[DFT-HSE06] KRb5Ag2Br4 (C2/m), -2.25% uniaxial strain along [100]: V/N = 43.8 Å3/atom
[DFT-r2SCAN] Ti₃HfC₃Si (#160), -0.5% strain applied along the [0001] axis: avg. transverse strain εT = 0.097 %
[DFT-PBEsol] In₂Mn (#123): V/N = 20.4 Å3/atom
[sX-LDA] Cu₆SbVTe₈ (#115): calculated band-gap energy = 0.00 eV
[DFT-PBEsol] Ti₃Hf₃CN₂ (#157): V/N = 14.0 Å3/atom
[WC] Al₂CuRh (#123): E_f = -0.65 eV/atom
[DFT-r2SCAN] ZnCdMnNbO6 (P1), spins alternating (001) planes: magnetic moment = 0.00 μB per atom
[sX-LDA] LaLiSe₂ (#166): calculated direct band gap = 2.689 eV, directionally averaged hole effective mass (harmonic mean) = 0.637 m_e